{"compound": "CoV5(PO4)6", "space_group": "P1", "method": "HSE06", "maximum absolute local magnetic moment on Co (atomic-sphere integration) [μB]": 2.61, "maximum absolute local magnetic moment on V (atomic-sphere integration) [μB]": 2.18}
{"compound": "Cl6Li2Pa", "space_group": "P42/mnm, #136", "method": "r²SCAN", "E_above_hull [meV atom⁻¹]": 0.0, "cohesive energy [eV atom⁻¹]": 4.09, "volumetric mass density [g/cm3]": 3.40, "formation energy E_f calculated with spin–orbit coupling (SOC) [eV atom⁻¹]": -2.163}